Computed values

compound & symmetry & theory & remark & onset of direct absorption at 1 per μm [eV] & computed onset above band gap [eV] & onset of direct absorption at 10 per μm [eV] & direct absorption at 589 nm [per μm] & efficiency of an ideal solar cell 0.5 μm thick by direct absorption [%] \\
\hline
monoclinic RaBi₂F₈ & C2/m & r²SCAN shifted to the HSE06 gap + SOC & - & 5.00 & 0.10 & 5.32 & 0.00 & 0.0 \\
monoclinic C₅H₁₁ClN₄O & P2₁ & r²SCAN+rVV10 shifted to the HSE06 gap & - & 5.56 & 0.24 & 6.56 & 0.00 & 0.0 \\
orthorhombic LuCuS₂ & Pnma & r²SCAN shifted to the HSE06 gap & - & 3.05 & 0.34 & 3.45 & 0.00 & 3.6 \\
triclinic Bi₂O(SeO₄)₂ & P-1 & r²SCAN shifted to the HSE06 gap & - & 4.60 & 0.06 & 5.18 & 0.00 & 0.0 \\
monoclinic K₃GeSe₃ & C2/m & r²SCAN+rVV10 shifted to the HSE06 gap & - & 2.88 & 0.03 & 3.24 & 0.00 & 5.9 \\
Ni2GeF8 & C2/m & r²SCAN+U shifted to the HSE06 gap & - & 6.27 & 0.23 & 6.57 & 0.00 & 0.0 \\
triclinic C₁₂H₁₄BrCuN₂ & P-1 & r²SCAN+rVV10 shifted to the HSE06 gap & - & 2.96 & 0.01 & 4.12 & 0.00 & 4.3 \\
Pb2ZnO2Cl2 & C2/m & r²SCAN+rVV10 shifted to the HSE06 gap & - & 3.69 & 0.15 & 4.72 & 0.00 & 0.5 \\
Mg2SeBr2 & R-3m & r²SCAN+rVV10 shifted to the HSE06 gap & - & 4.32 & 0.30 & 4.88 & 0.00 & 0.0 \\
monoclinic phosphorus oxynitride & Cc & r²SCAN shifted to the HSE06 gap & - & 6.65 & 0.29 & 7.13 & 0.00 & 0.0 \\
NiBr2 & R-3m & r²SCAN+U+rVV10 shifted to the HSE06 gap & - & 3.75 & 0.33 & 3.99 & 0.00 & 0.6 \\
K3Na2PuO6 & C2/m & r²SCAN shifted to the HSE06 gap & - & 3.64 & 0.16 & 3.70 & 0.00 & 0.7 \\
monoclinic C₁₀H₁₂N₄O₄ & P2₁ & r²SCAN+rVV10 shifted to the HSE06 gap & - & 4.80 & 0.04 & 4.83 & 0.00 & 0.0 \\
orthorhombic Rb₃U₂O₇ & Cmcm & r²SCAN+U shifted to the HSE06 gap & - & 4.31 & 1.46 & 4.62 & 0.00 & 0.3 \\
triclinic C₁₂H₁₂Ho₂N₂O₁₆ & P-1 & r²SCAN+rVV10 shifted to the HSE06 gap & 4f levels left out & 5.22 & 0.35 & 6.23 & 0.00 & 0.0 \\
trigonal Cs₃ICl₂ & P-3m1 & r²SCAN shifted to the HSE06 gap + SOC & - & 4.96 & 0.27 & 5.82 & 0.00 & 0.0 \\